First-principles data

| crystal | case | theory | remark | ⁶⁷Zn quadrupole coupling C_Q (eQV_zz/h) [MHz] |
|---|---|---|---|---|
| low-density non-crystalline InGaZnO4 (mass density 4.75 g/cm³) | Zn atom (bonded to 3 O; 2.83 Å from the defect) at an O vacancy (charge +2; the missing O was bonded to 1 In and 2 Zn; nearest metals In at 2.3 Å, Zn at 2.5 Å, Zn at 2.8 Å, Ga at 3.2 Å and Ga at 3.4 Å) | HSE06 on r2SCAN geometries | such values missed their lab check; a learned potential made the glass; the sign means little, as η is near 1 | 46.2 |